Computed values

Crystal	Symmetry	System	experiment	Theory	Remark	Result
CN	P6$_3$mc	-	-	LDA	doubtful: it includes the strain energy of another functional's geometry	energy relative to the Pnnm phase 1592 meV/atom
Ag$_2$PtI$_3$Br	Amm2	-	-	r²SCAN	doubtful	direction-averaged hole mass m$_h$ (harmonic mean) 1.161 mₑ
WMoSe$_4$	Amm2	-	-	LDA	doubtful: it includes the strain energy of another functional's geometry	formation energy from the elements -0.60 eV atom⁻¹
α-Zn$_2$V$_2$O$_7$	-	at a pressure of 1.5 GPa	-	r²SCAN	-	direction-averaged hole mass m$_h$ (harmonic mean) 1.981 mₑ
Ti6Ga2P	P-62m	-	-	PBEsol	-	formation energy from the elements -0.71 eV atom⁻¹
HfNi$_6$Al	Amm2	-	-	r²SCAN	-	average volume per atom 11.8 Å^3/atom
TiSSe	-	isolated sheet, +2% in-plane uniaxial strain perpendicular to the shortest lattice vector	-	PBEsol	-	avg. NN distance r$_{NN}$ 2.444 Å; thickness between the outermost atoms 2.948 Å; shortest S–neighbor distance in the first coordination shell 2.390 Å; longest center-to-vertex distance in the S coordination polyhedron 2.399 Å; in-plane strain perpendicular to the loading direction -0.442 %
Ti$_4$AlN$_3$	P6$_3$/mmc	applied [1$\bar{1}$00]–[11$\bar{2}$0] shear of +3.6%	unstrained Ti4AlN3 (P63/mmc): band gap 0 eV (a metal, no gap)	r²SCAN	-	calculated E$_g$ 0.00 eV
NiCr$_2$SnO$_6$	R3	-	-	r²SCAN	-	a-axis length 5.113 Å; cell length c 13.76 Å; crystal density 6.036 g/cm³; avg. NN distance r$_{NN}$ 1.987 Å; shortest Sn–neighbor distance in the first coordination shell 2.027 Å; longest center-to-vertex distance in the Sn coordination polyhedron 2.136 Å
TiMo$_3$	Fm$\bar{3}$m	at a pressure of 5 GPa	-	r²SCAN	-	incompressibility 250 GPa
SiH$_4$	C2/c	at a pressure of 2 GPa	-	r2SCAN+rVV10	-	conduction-band effective mass 0.56 mₑ
GeBi$_2$Te$_4$	R$\bar{3}$m	uniaxial strain ∥ [11$\bar{2}$0]: -1.2%	unstrained GeBi2Te4 (R-3m): optical gap 0.23 eV (298 K)	HSE06	-	calculated lowest direct band-gap energy E$_{dir}$ 1.073 eV
B$_6$P$_3$NSb$_2$	P3m1	-	-	LAK	-	formation energy from the elements 0.19 eV atom⁻¹
C14H12N2Se4	P-1	at 2 GPa	-	M06	-	calculated E$_g$ 1.76 eV
VNi$_2$Te$_6$	C2/m	-	-	vdW-DF2	-	magnetization M 0.21 μ_B/atom
Mg$_2$Zn$_5$Se$_2$Te$_5$	R3m	-	-	HSE06	doubtful: it includes the strain energy of another functional's geometry	formation energy from the elements -0.80 eV atom⁻¹
NiGeF$_4$	C2/c	at a pressure of 3 GPa	-	BEEF-vdW	-	maximum local spin moment 1.680 Bohr magnetons
HfCoSi	Pnma	applied [001]–[100] shear of +3.6%	-	PET-OMAD-S (machine-learned potential)	-	E$_{strain}$ 5.887 meV/atom; shear stress 3.725 GPa
SrMgAg5	I-4m2	-	-	AM05	-	density of electronic states g(E) within roughly 0.2 eV on either side of the Fermi level 0.392 states/eV per atom
Mn$_2$CrSiS$_6$	R3	-	-	PBEsol	-	formation energy from the elements -0.63 eV atom⁻¹
WCrO$_6$	P4/nmm	at a pressure of 5 GPa	-	r²SCAN	-	volume change -7.317 %
RuI3	C2/m	-	-	optB86b-vdW	-	density of electronic states g(E) within roughly 0.2 eV on either side of the Fermi level 1.227 states/eV per atom; spin polarisation in the vicinity of the Fermi level -18.57 %; maximum local spin moment 0.393 Bohr magnetons
KBaAgHfS$_4$	P$\bar{4}$2c	-	-	LAK	-	calculated lowest direct band-gap energy E$_{dir}$ 2.200 eV
C$_4$H$_{12}$F$_4$O$_2$S$_2$Sn$_2$	P$\bar{1}$	-	-	r2SCAN+D3(BJ)	without LO-TO splitting	highest phonon wavenumber at q = 0 (without LO–TO splitting) 3170 1/cm
C$_{11}$H$_{15}$AuCl$_2$N$_2$O$_2$	P1	-	-	PBEsol	-	calculated E$_g$ 1.54 eV
Y2IrPd3	R-3m	-	-	PET-OMat-S (machine-learned potential)	-	G$_{VRH}$ 48.16 GPa; polycrystalline Young's modulus (Hill) 128.8 GPa; elastic stiffness c11 199.1 GPa; elastic stiffness c12 105.3 GPa; elastic stiffness c13 87.79 GPa; elastic stiffness c33 228.8 GPa
TiMoS$_2$Te$_2$	P$\bar{6}$m2	(0001) in-plane biaxial strain of +0.75%	-	r2SCAN+rVV10	-	density of electronic states g(E) within roughly 0.2 eV on either side of the Fermi level 0.615 states/eV per atom; spin polarisation in the vicinity of the Fermi level 37.93 %; maximum local spin moment 0.167 Bohr magnetons
Cu$_3$InS$_6$	Cmmm	-	-	MS-B86bl	-	formation energy from the elements 0.09 eV atom⁻¹
NbVO5	Cc	-	-	PET-OMAD-S (machine-learned potential)	-	G$_{VRH}$ 59.09 GPa; polycrystalline Young's modulus (Hill) 149.3 GPa; Poisson's ratio (Hill) 0.264; polycrystalline P-wave velocity 6.225 km/s; shear sound speed (polycrystalline) 3.527 km/s; Debye temperature derived from elastic moduli 522.2 K
MnCu$_3$Al$_2$	Cmmm	at a pressure of 8 GPa	-	PBEsol	-	crystal density 6.983 g/cm³; avg. NN distance r$_{NN}$ 2.526 Å; average Cu-site bond length (first coordination sphere) 2.671 Å
T-YNbO$_4$	-	-	-	r²SCAN	-	conduction-band effective mass 2.22 mₑ
Tl$_2$LiMnH$_6$	P$\bar{3}$m1	at a pressure of 4 GPa	-	PBEsol	doubtful	a-axis length 4.885 Å; cell length c 4.886 Å